Crystal & Space group & Theory & Crystallographic density Dx [g cm⁻³] & Formation energy with respect to competing phases [meV/atom] & Cohesive energy per atom [eV/atom] \\
\hline
MgP2 & Pna21 & r²SCAN+rVV10 & 2.08 & 78 & 3.43 \\